r2SCAN+D3(BJ) gives In<sub>2</sub>Ga<sub>2</sub>Se<sub>3</sub>Te [Pm] an E<sub>f</sub> of -0.57 eV per atom. PET-OMAD-S (machine-learned potential) gives Pd8Ag [I4/mmm] an E<sub>f</sub> of 0.00 eV per atom. r2SCAN+SOC predicts that AuAg<sub>3</sub>In [R3m] (remark: doubtful: it includes the strain energy of another functional's geometry) has an E<sub>f</sub> of 0.01 eV per atom. PBEsol gives Ti6Ga2As [P-62m] an E<sub>f</sub> of -0.60 eV per atom. MACE-MPA-0 (machine-learned potential) predicts that Sn3Si6C [Imm2] has an E<sub>f</sub> of 0.30 eV per atom. MACE-MPA-0 (machine-learned potential) gives FeCoNi10 [C2/m] an E<sub>f</sub> of -0.03 eV per atom. r2SCAN predicts that Rh<sub>3</sub>Cu<sub>3</sub>Ni<sub>2</sub> [Amm2] (remark: doubtful) has an E<sub>f</sub> of 0.09 eV per atom. TM gives Ti<sub>4</sub>Ag<sub>4</sub>Cu<sub>4</sub>Al<sub>3</sub>Ga [P-43m] (remark: doubtful: it includes the strain energy of another functional's geometry) an E<sub>f</sub> of -0.13 eV per atom. PBEsol gives FrNa<sub>2</sub>LiCu<sub>2</sub>P<sub>2</sub> [C2/m] an E<sub>f</sub> of -0.33 eV per atom. HSE06 predicts that ordered BeSn0.5Si0.5Sb2 [I-4] has an E<sub>f</sub> of 0.00 eV per atom. r2SCAN gives Sr<sub>2</sub>Cu<sub>3</sub>O<sub>5</sub> [Cmmm] an E<sub>f</sub> of -1.71 eV per atom. SCAN+rVV10 predicts that LiVSe<sub>2</sub> [R3m] (remark: doubtful: it includes the strain energy of another functional's geometry) has an E<sub>f</sub> of -1.02 eV per atom.